DFT results

Compound & Space group & Case & Method & Result \\
\hline
WTi15Si16 & No. 8 & - & r2SCAN & E_f -0.75 eV per atom \\
FeC3O3S & No. 2 & - & HSE06 & computed VBM–CBM gap 3.64 eV \\
PtZrSi & No. 62 & (013) facet & PBEsol & surface energy σ 2.28 J/m² \\
B20 CoSi & P213 & (100) surface, no spin & LDA & surface energy σ 2.38 J/m² \\